crystal, case, method, remark, result
bare TiN(100), "reaction Co(CO)3(NO) → O* + C3CoNO3*, 1.16 nm² cell", RPBE//r2SCAN+rVV10, r2SCAN+rVV10 missed its lab check on barriers; its electronic state is in doubt; other bonds change too; the adsorbed molecule has a nearly broken bond, barrier height measured from the adsorbed state 0.55 eV
"methylated amorphous SiO2 (a model of SiOCH), with 2.8 Si-CH3 and 1.4 OH per nm²", "reaction Co(CO)3(NO) → Co(CO)2(NO)* + CO at a full inhibitor layer of (dimethylamino)trimethylsilane (bound by SiMe3(NMe2) + H* → SiC3H9* + C2H7N; 0.7 per nm²), 1.45 nm² cell, gas at 10 Pa", transition-state theory on optB88-vdW//r2SCAN+rVV10, "not checked against measurements; from a constrained structure, not a true saddle; one patch of a glass that a learned potential made; the slab may have a lower form; with estimated vibrations", activation energy for reaction out of the adsorbed state from the Arrhenius equation at 250 °C 1.36 eV; decadic logarithm of the rate coefficient in s⁻¹ for reaction out of the adsorbed state at 250 °C 0.2; log10 of the rate constant of the reverse reaction in s⁻¹ at 250 °C 12.1; log10 of the reactive sticking probability at 250 °C -10.7
amorphous HfO2 with 6.7 OH per nm², "reaction [C6H4FN]H* + Hf(NMe2)4 → [C6H4FN]Hf(NMe2)3* + HNMe2 (Hf(NMe2)4 = tetrakis(dimethylamido)hafnium) at a full inhibitor layer of FC6H4NH2 (bound by FC6H4NH2 + OH* → C6H5NF* + H2O; 3.3 per nm²), 1.19 nm² cell, gas at 10 Pa", transition-state theory on rev-vdW-DF2//r2SCAN+rVV10, not checked against measurements; an unconfirmed saddle; one patch of a glass that a learned potential made; other bonds change too; with estimated vibrations, decadic logarithm of the rate coefficient in s⁻¹ for reaction out of the adsorbed state at 250 °C 1.5
"amorphous MoO₃ surface bearing 4.1 OH groups per square nanometer, a model of the native oxide on Mo metal", "reaction [C2H3O2]* + MoCl5 → Cl* + [C2H3O2]MoCl4* at a full inhibitor layer of acetic acid (bound by AcOH + OH* → C2H3O2* + H2O; 4.1 per nm²), 1.46 nm² supercell, gas pressure 10 Pa", transition-state theory on optB88-vdW//r2SCAN+rVV10, "not checked against measurements; a structure isn't fully relaxed; from a constrained structure, not a true saddle; one patch of a glass that a learned potential made; the reference layer relaxed to a lower form; with estimated vibrations", decadic logarithm of the rate coefficient in s⁻¹ for reaction out of the adsorbed state at 400 °C 3.4
amorphous Al2O3 with 7.2 OH per nm², "reaction O-H* + SiMe2(NMe2)2 → O-SiMe2(NMe2)* + HNMe2 (SiMe2(NMe2)2 = bis(dimethylamino)dimethylsilane), 1.11 nm² cell, gas at 10 Pa", transition-state theory on ωB97M-V//r2SCAN+rVV10, r2SCAN+rVV10 missed its lab check on sticking probabilities; one patch of a glass that a learned potential made; the slab has a lower form, log10 of the rate constant of the reverse reaction in s⁻¹ at 250 °C 0.8
clean (111) surface of copper, "reaction C4H7O2* + H2O → nPrCOOH + OH* at a full inhibitor layer of butanoic acid (bound by nPrCOOH → C4H7O2* + ½ H2; 6.1 per nm²), 1.48 nm² supercell", rev-vdW-DF2//r2SCAN+rVV10, r2SCAN+rVV10 missed its lab check on layers' densities and losses, E(adsorbed products) − E(separated reactants) -0.04 eV; net reaction energy with reactants and products at infinite separation 0.73 eV; overall energy change from isolated reactants to isolated products (with annealing of the surface) 0.22 eV; energy of desorption of the volatile product 0.77 eV
bare Ru(0001), "tricarbonyl(trimethylenemethane)ruthenium adsorbed on a full inhibitor layer of acetone (bound by acetone → C3H5O* + ½ H2; 4.4 per nm²), less one molecule per cell,, 1.57 nm² cell", transition-state theory on optB88-vdW//r2SCAN+rVV10, not checked against measurements; it binds more strongly between the inhibitors; with estimated vibrations, kB T² d ln k_des/dT for molecular desorption at 250 °C 0.84 eV; decadic logarithm of the molecular desorption rate constant in s⁻¹ at 150 °C 7.5; decadic logarithm of the molecular desorption rate constant in s⁻¹ at 250 °C 9.5; decadic logarithm of the molecular desorption rate constant in s⁻¹ at 350 °C 10.7
"OH-terminated disordered RuO₂ layer on Ru(0001) at 3.8 OH/nm², modelling native ruthenium oxide", "tetrakis(dimethylamido)hafnium adsorbed on a full inhibitor layer of butanethiol (bound by BuSH + OH* → C4H9S* + H2O; 3.8 per nm²), less one molecule per cell,, 1.57 nm² supercell", transition-state theory on rev-vdW-DF2//r2SCAN+rVV10, not checked against measurements; its electronic state is in doubt; one patch of a glass that a learned potential made; the reference layer relaxed to a lower form; with estimated vibrations, kB T² d ln k_des/dT for molecular desorption at 250 °C 0.98 eV; decadic logarithm of the molecular desorption rate constant in s⁻¹ at 150 °C 7.5; decadic logarithm of the molecular desorption rate constant in s⁻¹ at 250 °C 9.7; decadic logarithm of the molecular desorption rate constant in s⁻¹ at 350 °C 11.2
"TiN(111) bearing a full monolayer of O on the next N sites, one third of them capped with H, vs. amorphous SiO₂ at 4.1 OH/nm²", "initial uptake of bis(tert-butylimido)bis(dimethylamido)molybdenum with no inhibitor, precursor partial pressure 10 Pa", transition-state theory on rev-vdW-DF2//r2SCAN+rVV10 (no better than guessing on published processes), "this method missed its lab check on sticking probabilities; first steps on ideal surfaces, not a film's selectivity; one patch of a glass that a learned potential made; the slab has a lower form; this approach missed its lab check on selectivity; uptake on SiO2 may be too high; uptake on oxidised TiN may be too high", "lg of the uptake rate on surface-oxidised TiN relative to that on SiO₂, at 150 °C 0.0; lg of the uptake rate on surface-oxidised TiN relative to that on SiO₂, at 250 °C 0.0; lg of the uptake rate on surface-oxidised TiN relative to that on SiO₂, at 350 °C 0.0"
H-passivated 4H-SiC(0001) with one H atom per top-layer Si, "MoF6 adsorbed, 0.98 nm² supercell", r2SCAN+rVV10, not checked against measurements; an electron probably moves on adsorption; on the hexagonally stacked one of this polytype's two terraces, ΔE_ads for the molecularly adsorbed state (negative = stable) -0.23 eV
clean (110) surface of molybdenum, "reaction Ta(NtBu)(NMe2)3 → Ta(NtBu)(NMe2)2* + NMe2* (Ta(NtBu)(NMe2)3 = (tert-butylimido)tris(dimethylamido)tantalum) at a full inhibitor layer of butanethiol (bound by BuSH → C4H9S* + ½ H2; 5.9 per nm²), 1.54 nm² supercell, gas pressure 10 Pa", transition-state theory on rev-vdW-DF2//r2SCAN+rVV10, "not checked against measurements; from a constrained structure, not a true saddle; the final products' energy is unknown; with estimated vibrations", "log10(net TOF / s⁻¹) at 150 °C, without competing reactions -99.2; log10(net TOF / s⁻¹) at 250 °C, without competing reactions -81.4; log10(net TOF / s⁻¹) at 350 °C, without competing reactions -69.3"
"amorphous WO3 with 4.1 OH per nm² (a model of tungsten's native oxide), carrying the product of O-H* + Ru(cymene)(chd) → O-Ru(chd)(cymene·H)*", "reaction Ru(chd)(cymene·H)* + H2 → RuH(chd)* + cymene·H2 (with further changes of bonds), 1.46 nm² cell", optB88-vdW//r2SCAN+rVV10, not checked against measurements; a lower path may exist; one patch of a glass that a learned potential made, barrier height measured from the adsorbed state 1.07 eV; transition-state energy referenced to the reactants at infinite separation 0.97 eV
hydroxylated (0001) surface of wurtzite ZnO with 5.6 bridging OH groups per nm², "reaction [C4H9S]* + Hf(NMe2)4 → NMe2* + [C4H9S]Hf(NMe2)3 (Hf(NMe2)4 = tetrakis(dimethylamido)hafnium) at a full inhibitor layer of butanethiol (bound by BuSH + OH* → C4H9S* + H2O; 5.5 per nm²), 1.44 nm² supercell, gas pressure 10 Pa", transition-state theory on optB88-vdW//r2SCAN+rVV10, "not checked against measurements; from a constrained structure, not a true saddle; the final products' energy is unknown; the polar slab has an unscreened field; with estimated vibrations", "log10(net TOF / s⁻¹) at 150 °C, without competing reactions -85.9; log10(net TOF / s⁻¹) at 250 °C, without competing reactions -70.9; log10(net TOF / s⁻¹) at 350 °C, without competing reactions -60.8"
H–Si(110) (every top-layer Si singly H-terminated), "reaction Si-H* + Hf(MeCp)2Me(OMe) → Si-Hf(MeCp)2Me* + MeOH (Hf(MeCp)2Me(OMe) = methoxo(methyl)bis(methylcyclopentadienyl)hafnium), 1.25 nm² supercell, gas pressure 10 Pa", transition-state theory on optB88-vdW//r2SCAN+rVV10, r2SCAN+rVV10 missed its lab check on sticking probabilities; a lower path may exist; the saddle may be that of another motion; with estimated vibrations, "log10(net TOF / s⁻¹) at 150 °C, without competing reactions -21.2; log10(net TOF / s⁻¹) at 250 °C, without competing reactions -17.6; log10(net TOF / s⁻¹) at 350 °C, without competing reactions -15.2; log10(net TOF / s⁻¹) at 450 °C, without competing reactions -13.4"
clean (111) surface of rhodium, "MoO2Cl2 adsorbed on a full inhibitor layer of (dimethylamino)trimethylsilane (bound by SiMe3(NMe2) → SiC5H14N* + ½ H2; 2.0 per nm²), less one molecule per cell,, 0.99 nm² supercell", transition-state theory on rev-vdW-DF2//r2SCAN+rVV10, not checked against measurements; its electronic state is in doubt; r2SCAN+rVV10's magnetism here may be an artefact; with estimated vibrations, kB T² d ln k_des/dT for molecular desorption at 400 °C 2.18 eV; decadic logarithm of the molecular desorption rate constant in s⁻¹ at 250 °C -4.0; decadic logarithm of the molecular desorption rate constant in s⁻¹ at 400 °C 0.7; decadic logarithm of the molecular desorption rate constant in s⁻¹ at 550 °C 3.7
"hydroxylated ZrO₂(1̄11) in the monoclinic phase, with 4.5 bridging OH/nm²", "reaction O-H* + Ru(C6H6)(chd) → O-Ru(C6H6)(chd·H)* (Ru(C6H6)(chd) = (benzene)(1,3-cyclohexadiene)ruthenium), 1.33 nm² supercell", ωB97M-V//r2SCAN+rVV10, r2SCAN+rVV10 missed its lab check on barriers; a lower path may exist; the saddle may be that of another motion, barrier height measured from the adsorbed state 1.22 eV; transition-state energy referenced to the reactants at infinite separation 0.11 eV
"NH₂/NH-terminated amorphous Si₃N₄ (4.3 NH₂/nm², 4.3 NH/nm²)", "HfCl4 adsorbed on a full inhibitor layer of pinacolborane (bound by HBpin + H* → BC6H12O2* + H2; 1.7 per nm²), less one molecule per cell,, 1.16 nm² supercell", transition-state theory on HSE06-D3(BJ)//r2SCAN+rVV10, not checked against measurements; one patch of a glass that a learned potential made; the slab has a lower form; with estimated vibrations, kB T² d ln k_des/dT for molecular desorption at 250 °C 2.32 eV; decadic logarithm of the molecular desorption rate constant in s⁻¹ at 150 °C -8.4; decadic logarithm of the molecular desorption rate constant in s⁻¹ at 250 °C -3.2; decadic logarithm of the molecular desorption rate constant in s⁻¹ at 350 °C 0.4
amorphous Ta₂O₅ with 4.7 OH per nm² on which Ru(chd)(CO)₃ has adsorbed as Ru(chd)(CO)₂* with release of CO, "reaction Ru(chd)(CO)2* + H2 → Ru(chd)(CO)(H2)* + CO, 1.27 nm² supercell", r2SCAN+rVV10, not checked against measurements; one patch of a glass that a learned potential made; the precursor's own reaction is doubtful; the slab has a lower form, E(adsorbed products) − E(separated reactants) 1.14 eV; net reaction energy with reactants and products at infinite separation 1.49 eV; energy of desorption of the volatile product 0.35 eV
"native cobalt oxide, modelled as wurtzite CoO(0001) with 5.7 bridging OH/nm²", "reaction HfCp(NMe2)3 → Hf(C5H5)(NMe2)2* + NMe2* (HfCp(NMe2)3 = (cyclopentadienyl)tris(dimethylamido)hafnium), 1.40 nm² supercell, gas pressure 10 Pa", transition-state theory on optB88-vdW//r2SCAN+rVV10, r2SCAN+rVV10 missed its lab check on sticking probabilities; a lower path may exist; includes a rearrangement of the surface; this method nearly closes the oxide's gap; with estimated vibrations, decadic logarithm of the rate coefficient in s⁻¹ for reaction out of the adsorbed state at 250 °C 10.1
"bare CoSi2(111), ending in a Si-Co-Si trilayer", "tetrakis(dimethylamido)hafnium adsorbed on a full inhibitor layer of aniline (bound by aniline → C6H6N* + H*; 3.6 per nm²), less one molecule per cell,, 1.10 nm² cell, gas at 10 Pa", transition-state theory on rev-vdW-DF2//r2SCAN+rVV10, not checked against measurements; with estimated vibrations, "log10(θ) at adsorption-desorption equilibrium for the intact molecule, 250 °C, reactions ignored -8.2"
bare cubic-phase TaN(100) with a distortion, "reaction Hf(NMe2)4 → Hf(NMe2)3* + NMe2* (Hf(NMe2)4 = tetrakis(dimethylamido)hafnium), 1.54 nm² supercell", optB88-vdW//r2SCAN+rVV10, r2SCAN+rVV10 missed its lab check on barriers; a structure isn't fully relaxed; its electronic state is in doubt; the ideal slab's distortion is peculiar to this cell, transition-state energy referenced to the reactants at infinite separation -2.84 eV